When a surface In atom (bonded to 3 As, and to I of the adsorbate; 0.3 Å below the adsorbate-free surface's top heavy atom) beside reacted SiH2I2 (split into H2ISi (on As) and I (on In)) on clean (110) surface of In0.5Ga0.5As (θ = 0.69 nm⁻²) is calculated with HSE06 ΔSCF on r2SCAN+rVV10 geometries (remark: its lab check passed, but had no case like this; the alloy is an ordered stand-in; its calibration, in a metal, may not carry over; other products may be lower), the core-level In 3d5/2 binding energy (from the vacuum level of the adsorbate-free surface, calibrated to one measured line) is 449.21 eV.
We ran rev-vdW-DF2//r2SCAN+rVV10 on the reaction ZnI* + Cl* → Zn vacancy + ZnClI(g) at a top Zn atom (originally bonded to 4 Cl) on δ-ZnCl2(100) (1.82 nm² cell) (remark: not checked against measurements) and found that its desorption energy of the etch product is 2.23 eV.
We ran r²SCAN on V_O in amorphous In-Sc-O (In:Sc = 5:1 at. ratio) (remark: a learned potential made the glass; probably too shallow; leaves out levels buried in the valence band) and found that its standard deviation over sites of the filled Kohn-Sham defect level (charge 0) is 0.18 eV.
We ran r2SCAN on r2SCAN+rVV10 geometries on a C atom (bonded to O and 2 C) of intact adsorbed acetylacetone (enol) on clean a-Al2O3 slab (θ = 0.90 nm⁻²) (remark: one small patch, and a learned potential made the glass; at best metastable, as a reacted form is lower) and found that its Bader charge of C (ground state) is 0.58 e, its Bader charge of C (with the core hole, counting its charge) is -0.52 e and its adsorbate's gain of Bader electrons with the core hole (which overstates the charge transfer) is 0.13.
When a free-standing [10-10] NW (diameter 0.65 nm) of Pt2Al3 (No. 164) (15 atoms per unit cell, composition Al9Pt6, T = 300 K, transport along the wire axis) is calculated with PBEsol on rescaled r2SCAN geometries (remark: not checked against measurements; partly reconstructed from the ideal cut; very sensitive to the Fermi level), the ballistic conductance is 3.50 G₀, the ballistic conductance per cross-sectional area is 0.829 ×10¹⁵ S/m², the ratio to the bulk's ballistic conductance per area is 1.71 and the ratio to the bulk's conductivity (at the same constant relaxation time) is 0.889.
When polar orthorhombic ZrO2 (Pca2₁) with C on 1.56% of anion sites, charge-compensated by vacancies on 1.56% of O sites (σ = 0, Zr32CO62 simulation cell, monodomain, direction 1 = longest axis, direction 3 = +P defined from the fluorite structure) is calculated with PBEsol (remark: not checked against measurements), the elastic constant C44 is 74 GPa, the elastic constant C55 is 72 GPa and the elastic constant C66 is 102 GPa.
When HCOOH on the aminated (001) surface of monoclinic HfO2, carrying 3.8 bridging NH2 and 3.8 bridging OH groups per nm² (adsorbed as the whole molecule, 0.95 per square nanometre) is calculated with r2SCAN+rVV10 (remark: the surface is metastable, as it has a lower form; at best metastable, as a reacted form is lower in r2SCAN+rVV10), the shortest bond from adsorbate O to surface Hf is 2.38 Å, the shortest hydrogen bond (O-H···O, from the adsorbate's H to the acceptor) is 1.57 Å, the largest change in O-H bond length on adsorption is 0.057 Å, the largest change in C-O bond length on adsorption is -0.043 Å and the largest change in C-H bond length on adsorption is -0.003 Å.
We ran r2SCAN molecular dynamics on one impact of a neutral 75 eV Ar atom on dimerized Si(100) (2×1) with a single F chemisorbed on every dimer atom (incident along the surface normal, impact point 0.1 Å from the centre of the widest gap among the topmost atoms, path 1.89 Å from Si at 1.2 Å below the top and 0.15 Å from Si at 2.5 Å below the top, substrate at 0 K, depths relative to the highest host atom, positive downward) (remark: one trajectory, not a mean) and found that its kinetic energy of the slab (at 0.7 fs) is 0.00 eV, its kinetic energy of the slab (at 4.1 fs) is 0.00 eV, its kinetic energy of the slab (at 7.5 fs) is 0.00 eV, its kinetic energy of the slab (at 10.9 fs) is 0.00 eV, its kinetic energy of the slab (at 14.4 fs) is 0.01 eV and its kinetic energy of the slab (at 17.8 fs) is 0.02 eV.
We ran r²SCAN on Mo_{W}–H_{i} in tungstenite (tungsten disulphide) (No. 194) (2H polytype, at the measured lattice, charge 0, Cs symmetry, local vibrational mode: the 4th highest of 4, mostly of atoms other than the defect's H, in a phonon gap) and found that its share of the mode's kinetic energy (on an S 1.40 Å from the defect's H) is 0.76 and its share of the mode's kinetic energy (on the defect's H) is 0.05.
We ran PBEsol on boron diffusion along the Σ9 (221)[1-10] symmetric tilt grain boundary in bcc W (remark: the same calculation in r2SCAN missed its lab check) and found that its segregation energy from its most stable site in bulk W (negative if bound) is -3.55 eV.
When the Fe_{Ga} defect in ordered Ga0.5Al0.5Sb (No. 115) (alloy with an ordered atomic arrangement) is calculated with DD-RSH-CAM (remark: spin-orbit coupling matters here, and is left out; may be too deep; less sure for a partly filled d or f shell; this method missed its lab check), the transition level above valence band (0/-1) is 0.18 eV and the transition level below conduction band (0/-1) is 0.98 eV.
We ran r2SCAN+rVV10 on the band of the N-H stretch of weakly hydrogen-bonded NH bonded to two Si (2 modes per cell) at the reacting site before the step Ru(dmbd)(CO)3 → Ru(dmbd)(CO)2* + CO (dmbd = 2,3-dimethylbutadiene) on β-Si3N4(0001) with 6.0 NH2/nm² and 6.0 NH/nm² (simulation cell of 1.5 nm²) (remark: not checked against measurements) and found that its infrared intensity (per cell, field normal to the surface) is 22 km/mol.
We ran rev-vdW-DF2 on one Pd atom replacing one Si atom 0.5 Å under the Si-terminated (112) face of WSi2 in its tetragonal form (remark: this method missed its lab check on pure metals) and found that its substitution energy (Pd taken from solid Pd, Si returned to solid Si) is -0.34 eV and its segregation energy (from the like site 4.4 Å deep, negative if this site is favored) is -2.27 eV.
We ran DD-r2SCAN on the Os_{Ti} defect in tetragonal strontium titanium oxide (No. 140) (total magnetic moment 3 μB for q = +1 and 2 μB for q = 0) (remark: depends on the cell's size; may include a distortion of the host itself; such values missed their lab check) and found that its relaxation energy (charge +1, from the geometry of charge 0) is 0.86 eV, its Huang Rhys factor (charge +1, from the geometry of charge 0) is 16, its effective phonon energy (charge +1, along the +1/0 configuration coordinate) is 44 meV, its relaxation energy (charge 0, from the geometry of charge +1) is 0.81 eV, its Huang Rhys factor (charge 0, from the geometry of charge +1) is 14 and its effective phonon energy (charge 0, along the +1/0 configuration coordinate) is 45 meV.
When gaseous Mo(PhEt)(CO) (name: carbonyl(ethylbenzene)molybdenum) is calculated with G0W0@ωB97X-D3(BJ)//ωB97X-D3(BJ) (remark: not checked against measurements), the binding energy of occupied level 7 (counted from the highest, with levels of like energy grouped) is 12.4 eV, the binding energy of occupied level 8 (counted from the highest, with levels of like energy grouped) is 13.0 eV, the binding energy of occupied level 9 (counted from the highest, with levels of like energy grouped) is 13.3 eV, the binding energy of occupied level 10 (counted from the highest, with levels of like energy grouped) is 14.1 eV, the binding energy of occupied level 11 (counted from the highest, with levels of like energy grouped) is 14.2 eV and the binding energy of occupied level 12 (counted from the highest, with levels of like energy grouped) is 14.2 eV.
We ran optB88-vdW//rev-vdW-DF2 on the reaction AlH3(N(CH3)3)* → AlH2(N(CH3)3)* + H* on Al/Ir-terminated IrAl(110) precovered with 2.9 CH2CHCH2 per nm² (A = 1.02 nm²) (remark: the same calculation in rev-vdW-DF2 missed its lab check on clean surfaces' barriers; a bond is so stretched that an adsorbate may be little more than its pieces; only an estimate, as no saddle converged) and found that its activation barrier from the adsorbed reactant is 0.48 eV.
When the band of the umbrella of CH3 bonded to C (2 modes per cell) at the reacting site after the step ZnEt2 → ZnEt* + Et* on bare Ru(0001) (1.0 nm² cell) is calculated with r2SCAN+rVV10 (remark: such values missed their lab check in r2SCAN+rVV10; the product may have lower forms), the harmonic wavenumber of the band's lowest mode is 1374 cm-1 and the harmonic wavenumber of the band's highest mode is 1392 cm-1.
We ran DD-RSH-CAM on the Mn_{Ga} defect in ordered Ga0.875Al0.125As (No. 216) (ordered alloy, Wyckoff position 4a, coordinated by 4 As at an average distance of 2.46 Å) and found that its distance from the Mn atom to its nearest neighbour, As (charge 0) is 2.52 Å, its displacement of the Mn atom from the lattice site (charge 0) is 0.04 Å, its distance from the Mn atom to its nearest neighbour, As (charge -1) is 2.53 Å and its displacement of the Mn atom from the lattice site (charge -1) is 0.03 Å.
We ran r²SCAN on C_{P}–P_{In} in InP (indium(III) phosphide) (charge -1, C3v symmetry, local vibrational mode: the highest of 6, mainly a stretch of P-C) and found that its share of the mode's kinetic energy (on the defect's C) is 0.79, its share of the mode's kinetic energy (on the defect's P) is 0.20 and its angle of the motion from a ⟨111⟩ direction (for the defect's C) is 0 degrees.
We ran ωB97X-D3(BJ) on gaseous Ti(CH3)(OOH)Cl2 and found that its dipole moment is 2.44 D.
When the dissociation step Nb(CH3)3Cl2(a) → Nb(CH3)2Cl2(a) + CH3(a) on the Si-terminated NbSi2(10-12) slab with extra Si preadsorbed at an areal density of 13.7 nm⁻² (A = 1.53 nm²) is calculated with harmonic transition-state theory on optB88-vdW//rev-vdW-DF2 (remark: the same calculation in rev-vdW-DF2 missed its lab check on clean surfaces' barriers; an adsorbed state may be short-lived; a ligand has nearly left the adsorbed molecule; the layer has a lower arrangement that the search missed; the barrier may be too high, as the path starts above the reactants' lowest state; may be too fast, as any rise to the separated fragments isn't counted), the log10 of the forward rate constant in s⁻¹ (200 °C) is 4.2, the log10 of the forward rate constant in s⁻¹ (300 °C) is 5.4 and the log10 of the forward rate constant in s⁻¹ (400 °C) is 6.4.
When the reaction La-O + NH3 → La-NH2 + H-O of one molecule with one La-O bond in a-La2Hf2O7 (single 2.43 Å bond chosen for a low TS, attacked La in LaO_5 coordination, leaving O in OHf_1La_2 coordination with angles of 118° and 129° to the bond, in the product) is calculated with r2SCAN+rVV10 (remark: a learned potential made the glass; other bonds change too; the attacked bond doesn't fully break), the Bader charge of the attacked La is 2.13 e, the Bader charge of the leaving O is -1.32 e, the Bader charge of the molecule's N is -1.40 e and the Bader charge of the transferred H is 0.61 e.
When a vacancy of O next to interstitial H in alpha-SnO (P4/nmm) (charge +1) is calculated with r²SCAN (remark: the H fills the vacancy), the Bader charge of Sn (mean over 4 atoms 2.3 Å from the defect's centre) is 1.25 e, the Bader charge of O (mean over 4 atoms 2.6 Å from the defect's centre) is -1.31 e, the Bader charge of O (mean over 4 atoms 3.8 Å from the defect's centre) is -1.31 e and the Bader charge of Sn (mean over 3 atoms 4.3 Å from the defect's centre) is 1.32 e.
We ran PBEsol on the close-packed ledge of type B (triangular microfacet) on the (111) surface, Ti-terminated, of TiN (titanium mononitride) (No. 225) ((221) vicinal surface, unreconstructed, single-layer step, terrace 8.6 Å, lowest-energy edge termination in PBEsol at midway chemical potentials, lowest-coordinated atom Ti with 3 neighbours, nonstoichiometric with +0.67 N per period w.r.t. bulk and terraces) (remark: such dipoles came out smaller than the few measured ones) and found that its step dipole moment per period (positive if it lowers the work function) is 0.413 D.